{"compound": "SnS₂", "space_group": "P-3m1", "system": "1T polytype, pulled in tension in the [10-10] direction, other stresses relaxed", "method": "r2SCAN+rVV10", "remark": "past the first instability in r2SCAN+rVV10", "minimum eigenvalue of the acoustic tensor at 15% tensile strain [GPa]": 3.9}
{"compound": "non-crystalline Ga-Zn oxide of metal composition Ga:Zn = 1:2", "system": "Ga atom (bonded to 4 O; 2.38 Å from the defect) at interstitial H (charge +1; as a hydroxyl; nearest metals Ga at 2.4 Å, Zn at 2.5 Å, Zn at 2.5 Å, Zn at 2.7 Å and Zn at 2.7 Å)", "method": "LAK on r2SCAN geometries", "remark": "such values missed their lab check; a learned potential made the glass; includes a lasting rearrangement of the glass", "C_Q (e²qQ/h) of ⁷¹Ga [MHz]": 14.3}
{"compound": "an O vacancy near the interface of amorphous SiO2 on monolayer MoS2", "system": "1.8 Å into the amorphous SiO2 from interface 1, at a site bonded to 2 Si", "method": "HSE06+D3(BJ)", "remark": "one site in one model; a metastable level; includes a wider rearrangement of the stack; not converged with the cell's size; this method missed its lab check; includes rebonding", "1D configuration coordinate offset ΔQ, charge states +2/+1 [amu^½ Å]": 7.8}
{"compound": "RuTi", "space_group": "Pm-3m", "system": "vacancy-mediated migration of Ag, replacing ruthenium, with a ruthenium-site vacancy as its partner", "method": "optB86b-vdW on r2SCAN geometries", "remark": "not checked against measurements", "solute–vacancy binding energy (positive = attractive) [eV]": 0.06}
{"compound": "adsorbed SiCl₄ on Si-terminated NiSi₂(111) carrying 8.7 pre-adsorbed Cl per nm²", "system": "lateral cell area: 1.15 nm²", "method": "rev-vdW-DF2", "remark": "the surface itself rearranges", "Cl-Si bond length of the adsorbed species [Å]": 2.04}
{"compound": "AlI₂* → AlI* + I* on the Al-terminated D0₂₃ ZrAl₃(110) surface", "method": "harmonic transition-state theory on rev-vdW-DF2", "remark": "this method missed its lab check on barriers", "base-10 logarithm of the forward reaction rate constant in s⁻¹ at 200 °C": 10.7, "base-10 logarithm of the forward reaction rate constant in s⁻¹ at 300 °C": 11.0, "base-10 logarithm of the forward reaction rate constant in s⁻¹ at 400 °C": 11.2, "lg(k_rev/s⁻¹) at 300 °C, site-normalised, unit coverages": 11.6}
{"compound": "Cu", "space_group": "Fm-3m", "system": "unsupported (100) film with a thickness of 1.07 nm, made, slab of 6 atomic layers, ordered N adlayer (7.8 atoms/nm²) on the top surface", "method": "DFT (r2SCAN)", "remark": "not checked against measurements; the adsorbed layer is unstable against desorbing as molecules", "surface binding energy per adsorbed N atom with respect to ½ N₂ (negative if favourable, not ZPE-corrected) [eV]": 0.09}
{"compound": "non-crystalline In-Zn oxide of metal composition In:Zn = 1:5", "system": "Zn atom (bonded to 5 O; 3.96 Å from the defect) at an O vacancy (charge 0; the missing O was bonded to 4 Zn; nearest metals Zn at 1.7 Å, Zn at 1.7 Å, Zn at 1.8 Å, Zn at 2.4 Å and Zn at 3.2 Å)", "method": "DFT (r2SCAN)", "remark": "not checked against measurements; a learned potential made the glass; with the core hole its sign may differ", "ΔE_B(Zn 1s, initial state) with respect to the pristine-film Zn average [eV]": -0.37, "initial-state ΔBE(Zn 1s) vs. the same atom without the defect [eV]": 0.13}
{"compound": "InSb (F-43m) with Te on 1.56% of the Sb sites (2.3×10²⁰ cm⁻³)", "system": "periodic array of neutral dopants, at the undoped r2SCAN+rVV10 lattice", "method": "DFT (r2SCAN)", "remark": "the same calculation in HSE06 missed its lab check", "Δm*_opt/m*_opt due to SOC (rigid-band undoped host, same electron count) [%]": 0.0}
{"compound": "ligand-exchange pathway from ReCl₅ + SiH₂Cl₂ to ReHCl₄ + SiHCl₃ in the gas phase", "method": "ωB97X-D3(BJ)", "reaction entropy change ΔS at 298 K and a pressure of 1 bar [J/(mol K)]": 13.8, "zero-point vibrational energy contribution to the heat of reaction [kJ mol⁻¹]": 0.0}
{"compound": "Ru", "space_group": "P6₃/mmc", "system": "(0001) cleavage with Se replacing Ru atoms at the fracture plane, 3.95 Se atoms/nm² (1 per 4 primitive surface cells), charge-neutral supercell, cleaved between atomic layers 2.13 Å apart", "method": "RPBE on rescaled r2SCAN geometries", "remark": "not checked against measurements", "change in work of separation per Se solute atom vs. the undoped crystal, without surface relaxation [eV]": -2.31, "critical stress σ_c for rigid cleavage, estimated at the r²SCAN peak-stress opening [GPa]": 25.4, "relative change in peak traction compared with the pure crystal, estimated at the r2SCAN peak opening [%]": -27.3}
{"compound": "bimolecular gas-phase abstraction step O + GeH₄ → GeH₃ + OH", "method": "ωB97X-D3(BJ)", "distance between the newly bonded O and H atoms in the second product [Å]": 0.98, "Mayer bond index for the O-H bond formed in the second product": 0.99, "Hirshfeld atomic charge of O in the second reaction product [e]": -0.17}
{"compound": "H/Ge(100)-(2×1) (1 ML, one H per dimer atom)", "system": "In atom (in C2H6In; bonded to 2 C, and to Ge of the surface) of the adsorbed product of the step Ge-H* + InMe3 → Ge-InMe2* + CH4, adsorbate coverage of 0.78 per nm²", "method": "PBEsol ΔSCF on r2SCAN+rVV10 geometries", "remark": "not checked against measurements; the product may have lower forms", "indium 3d5/2 core-electron binding energy relative to that of In bonded to 3 C in an isolated In(CH₃)₃ molecule [eV]": -1.40}
{"compound": "interstitial O in amorphous InGaZnO4", "method": "DD-PBE0", "remark": "a learned potential made the glass; not checked against measurements; it may sooner change its charge at most sites; a lower hop is often missed", "standard deviation over sites of the lowest single-hop barrier (charge 0, the O-O bond passes to another pair of O) [eV]": 0.20}
{"compound": "Ta(NMe2)5 adsorbed on bare monoclinic HfO2(001)", "system": "0.95 intact molecules per nm²", "method": "r2SCAN+rVV10", "remark": "partly dissociated, with a bond stretched by over 18%; the clean slab may have lower forms; at best metastable, as a reacted form is lower in r2SCAN+rVV10", "shortest bond from adsorbate C to surface Hf [Å]": 2.66, "shortest bond from adsorbate H to surface Hf [Å]": 2.29, "shortest bond from adsorbate Ta to surface O [Å]": 2.18, "shortest bond from adsorbate N to surface Hf [Å]": 2.17, "largest change in Ta-N bond length on adsorption [Å]": 0.491, "largest change in C-N bond length on adsorption [Å]": 0.029}
{"compound": "B1 MgO", "system": "Au_Mg, charge +1, spin 1, about Oh symmetry, nucleus: O with 5 Mg at 2.09 to 2.14 Å and 1 Au at 2.17 Å, 2.17 Å from the atom with the most spin, mean of 6 alike", "method": "hybrid DFT (HSE06)", "smallest-magnitude principal value of the ¹⁷O hyperfine tensor [MHz]": -18.4, "principal component of A(¹⁷O) with the second-largest magnitude [MHz]": -18.4, "¹⁷O HFC principal value A_ii (greatest in magnitude) [MHz]": -63.8, "core contribution to the ¹⁷O Fermi contact term [MHz]": 12.1}